Calculated properties

CsCeTeCl2 [Cmcm]; r2SCAN+rVV10; formation energy -2.21 eV/atom
V5Mn4Pd [P4/mmm]; r2SCAN meta-GGA; formation energy -0.18 eV/atom
K2LiMnBr5 [Cmc2_1]; r2SCAN+U+rVV10; formation energy -1.66 eV/atom
LaY2Ge4 [Immm]; r2SCAN meta-GGA; formation energy -0.87 eV/atom
MnPaO5 [C2/c]; r2SCAN meta-GGA; formation energy -2.58 eV/atom
La3Ru2Al3 [C2/m]; r2SCAN meta-GGA; formation energy -0.47 eV/atom
Mo2MnGaN [P4/mmm]; r2SCAN meta-GGA; formation energy -0.25 eV/atom
Rb3ErSc2Se6 [C2/m]; r2SCAN+rVV10; formation energy -1.92 eV/atom
MnPd3Pt2 [Cmmm]; r2SCAN meta-GGA; formation energy -0.31 eV/atom
La4P3O4 [Amm2]; r2SCAN meta-GGA; formation energy -2.77 eV/atom
La2Fe3Ge5 [C2/m]; r2SCAN meta-GGA; formation energy -0.41 eV/atom
V3Pd [Cmmm]; r2SCAN meta-GGA; formation energy -0.12 eV/atom
MgPd2Sn [P4/mmm]; r2SCAN meta-GGA; formation energy -0.63 eV/atom
RbLuFeO3 [Cmcm]; r2SCAN+U; formation energy -2.36 eV/atom
BaSr9Ca4 [P63/mmc]; r2SCAN meta-GGA; formation energy 0.06 eV/atom
Ca3SnS4 [P4/mmm]; r2SCAN meta-GGA; formation energy -1.93 eV/atom